First-principles data

O7 Sr2 Ta2 in Fd-3m, neutral V_O center (next to 4 Sr), simulation box of 44 atoms; DFT-PBE; mean outward relaxation of the nearest neighbours around the defect 0.048 Å; maximum host-atom displacement Δr_max 0.072 Å
As4 Sb1 in C2/m, neutral V_Sb center, simulation box of 30 atoms; DFT-PBE; mean outward relaxation of the nearest neighbours around the defect -0.134 Å; maximum host-atom displacement Δr_max 0.377 Å
O3 Si1 Zn1 in R32, neutral V_O center (4-fold site), simulation box of 40 atoms; DFT-PBEsol; mean outward relaxation of the nearest neighbours around the defect -0.224 Å; maximum host-atom displacement Δr_max 0.616 Å
Mo1 S3 Te1 Ti1 in P3m1, neutral Te_Mo center, simulation box of 24 atoms; PBE+D3(BJ); mean outward relaxation of the nearest neighbours around the defect 0.291 Å; maximum host-atom displacement Δr_max 0.292 Å
ordered KO3Br0.5Cl0.5 in R3m, neutral V_K center (site 1 of 2), simulation box of 70 atoms; DFT-r2SCAN; mean outward relaxation of the nearest neighbours around the defect 0.257 Å; maximum host-atom displacement Δr_max 0.490 Å
WMoSSe3 in P3m1, neutral Se-on-W antisite, 24-atom cell; rev-vdW-DF2; mean outward relaxation of the nearest neighbours around the defect 0.088 Å; maximum host-atom displacement Δr_max 0.188 Å
WMoSe4 in P-6m2, neutral Mo vacancy, under +0.75% of biaxial strain in the (0001) plane, 24-atom cell; PBE+D3(BJ); mean outward relaxation of the nearest neighbours around the defect -0.061 Å; maximum host-atom displacement Δr_max 0.061 Å
Mo4AlCP2 in P-3m1, neutral Mo vacancy (next to 3 P), 32-atom cell; DFT-PBE; mean outward relaxation of the nearest neighbours around the defect -0.154 Å; maximum host-atom displacement Δr_max 0.188 Å
ordered Ge0.5Si2.5N4 in I-4, neutral V_Si center (site 1 of 2), simulation box of 28 atoms; DFT-PBE; mean outward relaxation of the nearest neighbours around the defect 0.114 Å; maximum host-atom displacement Δr_max 0.195 Å
B2 ScAg in Pm-3m, neutral V_Ag center, simulation box of 32 atoms; DFT-r2SCAN; mean outward relaxation of the nearest neighbours around the defect -0.058 Å; maximum host-atom displacement Δr_max 0.058 Å
ordered In0.5GaAl0.5Se3 in R3, neutral V_Ga center (site 2 of 2), simulation box of 30 atoms; DFT-PBEsol; mean outward relaxation of the nearest neighbours around the defect -0.082 Å; maximum host-atom displacement Δr_max 0.152 Å
Se1 Sr3 Te2 in P-6m2, neutral V_Sr center (next to 6 Te), simulation box of 24 atoms; DFT-r2SCAN; mean outward relaxation of the nearest neighbours around the defect 0.016 Å; maximum host-atom displacement Δr_max 0.027 Å
ordered ZnS0.2Se0.8 in Cm, neutral V_Se center (site 1 of 4), simulation box of 30 atoms; DFT-PBE; mean outward relaxation of the nearest neighbours around the defect -0.167 Å; maximum host-atom displacement Δr_max 0.723 Å
β-InSe in P6_3/mmc, neutral V_In center, +1.5% biaxial strain in the (0001) plane, 32-atom supercell; PBE+D3(BJ); mean outward relaxation of the nearest neighbours around the defect -0.732 Å; maximum host-atom displacement Δr_max 1.354 Å
cubic BaZrO3 in Pm-3m, neutral V_Ba center, simulation box of 40 atoms; DFT-PBE; mean outward relaxation of the nearest neighbours around the defect 0.121 Å; maximum host-atom displacement Δr_max 0.121 Å
Si4 Ti1 W1 in F222, neutral V_W center, simulation box of 36 atoms; DFT-r2SCAN; mean outward relaxation of the nearest neighbours around the defect -0.043 Å; maximum host-atom displacement Δr_max 0.202 Å
ordered W0.25Mo0.75S0.75Se1.25 in P3m1, neutral V_S center (site 3 of 3), simulation box of 36 atoms; PBE+D3(BJ); mean outward relaxation of the nearest neighbours around the defect 0.009 Å; maximum host-atom displacement Δr_max 0.103 Å
RbBe2BO3F2 in R32, neutral B vacancy, 36-atom cell; DFT-r2SCAN; mean outward relaxation of the nearest neighbours around the defect 0.089 Å; maximum host-atom displacement Δr_max 0.089 Å
C2 Nb1 Sc1 in R-3m, neutral V_C center, in-plane biaxial strain of -0.5%, (0001) orientation (pseudocubic {111}), 28-atom simulation cell; DFT-PBE; mean outward relaxation of the nearest neighbours around the defect 0.095 Å; maximum host-atom displacement Δr_max 0.139 Å
BiSb3SeTe5 in Cm, neutral Sb vacancy (site 3 of 3), 30-atom cell; PBE+D3(BJ); mean outward relaxation of the nearest neighbours around the defect -0.095 Å; maximum host-atom displacement Δr_max 0.170 Å
W2MoGeSi5 in Cm, neutral Ge-on-Si antisite (next to 3 Mo, 5 Si and 2 W), 27-atom cell; DFT-PBE; mean outward relaxation of the nearest neighbours around the defect 0.023 Å; maximum host-atom displacement Δr_max 0.032 Å
Co2 Fe1 Pt1 in Pmmm, neutral Co_Pt center, simulation box of 32 atoms; DFT-PBEsol; mean outward relaxation of the nearest neighbours around the defect -0.053 Å; maximum host-atom displacement Δr_max 0.062 Å
Mo7 N8 Ta1 in P3m1, neutral V_N center (site 4 of 4), simulation box of 32 atoms; DFT-PBE; mean outward relaxation of the nearest neighbours around the defect 0.035 Å; maximum host-atom displacement Δr_max 0.109 Å
ordered Sn0.3Si0.7 in Cm, neutral V_Sn center (site 1 of 3), simulation box of 30 atoms; DFT-r2SCAN; mean outward relaxation of the nearest neighbours around the defect -0.391 Å; maximum host-atom displacement Δr_max 0.547 Å
C1 N1 Ti2 in R-3m, neutral V_Ti center (next to 6 N), simulation box of 32 atoms; DFT-PBEsol; mean outward relaxation of the nearest neighbours around the defect 0.074 Å; maximum host-atom displacement Δr_max 0.075 Å
Pt2 Ru1 in Immm, neutral Pt_Ru center, simulation box of 27 atoms; DFT-PBE; mean outward relaxation of the nearest neighbours around the defect 0.030 Å; maximum host-atom displacement Δr_max 0.070 Å
Bi1 Mg2 O12 Sb3 in Cmm2, neutral V_Mg center (site 1 of 2), simulation box of 36 atoms; DFT-r2SCAN; mean outward relaxation of the nearest neighbours around the defect 0.054 Å; maximum host-atom displacement Δr_max 0.096 Å
ordered In0.8Ga0.2Sb in I-4, neutral In_Sb center (next to 4 In), simulation box of 30 atoms; DFT-PBE; mean outward relaxation of the nearest neighbours around the defect -0.015 Å; maximum host-atom displacement Δr_max 0.132 Å
In2Ga2SSe3 in P3m1, neutral S vacancy, 32-atom cell; PBE+D3(BJ); mean outward relaxation of the nearest neighbours around the defect -0.068 Å; maximum host-atom displacement Δr_max 0.078 Å
ordered MoSSe0.25Te0.75 in P3m1, neutral V_S center (site 2 of 4), simulation box of 36 atoms; r2SCAN+D3(BJ); mean outward relaxation of the nearest neighbours around the defect 0.046 Å; maximum host-atom displacement Δr_max 0.149 Å
Al2 As1 Ga1 Sb2 in Cm, neutral Ga_As center, simulation box of 30 atoms; DFT-r2SCAN; mean outward relaxation of the nearest neighbours around the defect -0.005 Å; maximum host-atom displacement Δr_max 0.092 Å
ordered Hf0.75Zr0.25O2 in Pmm2, neutral V_Hf center (site 2 of 2), simulation box of 24 atoms; DFT-PBEsol; mean outward relaxation of the nearest neighbours around the defect 0.139 Å; maximum host-atom displacement Δr_max 0.180 Å